Simulation summary

crystal & space group & system & functional & result & experiment \\
\hline
Cs2MnI6 & Fm-3m & - & r2SCAN meta-GGA & mass per unit volume 4.691 g/cm3; average nearest-neighbor distance 3.029 Å; cell parameter a 11.53 Å; average distance from Cs to its 12 nearest neighbors 4.079 Å & - \\
Mn3Fe2Pd2Ni3 & P4mm & - & DFT (PBEsol) & electronic DOS in a window of about ±0.4 eV centered on the Fermi energy 0.878 states/eV per atom; spin polarisation of the electronic states near the Fermi level -29.28 %; largest on-site spin moment 3.510 μ_B & - \\
tetragonal B4 Ca2 Co1 Ru3 & P$\bar{4}$m2 & N substituting for B (next to 4 Ru), 1 in 16 & SevenNet-l3i5 (machine-learned potential) & ΔE$_{sub}$ 0.64 eV & - \\
monoclinic ordered HgSe$_{0.5}$S$_{0.5}$ & Cm & - & r2SCAN meta-GGA & aggregate shear-wave velocity V$_{S}$ 1.326 km/s; θ$_{D}$ from the mean sound velocity 147.2 K & - \\
Ir3Si & I4/mcm & Bi substituting for Si, 1 in 8 & r2SCAN+rVV10 & ΔE$_{sub}$ 4.18 eV & - \\
Cs2Ni3S4 & P63/mmc & - & PBEsol+DMFT & largest long-lived d-shell local moment in the paramagnetic state 0.000 μ_B; largest equal-time local magnetic moment of any d shell 0.957 μ_B & - \\
(1 0 0)-oriented orthorhombic Cu2 O1 surface & Cmcm & 5.5 Å film & r2SCAN meta-GGA & valence band maximum below the vacuum level 4.71 eV & Cu2 O1 (Pn-3m): ionisation energy = 5.15 eV (photoemission threshold) \\
orthorhombic Cr1 Hf1 N4 V1 Zr1 & Pmm2 & - & HSE06 hybrid DFT & magnetization M 0.64 μB per atom & - \\